Calculations on Ac4Se2TeSH4 [C2/m] with HSE06 hybrid DFT yield an excess enthalpy over a mechanical mixture of P-3m1 Ac2SeTeH2 and P-3m1 Ac2SeSH2 of 25.40 meV atom⁻¹.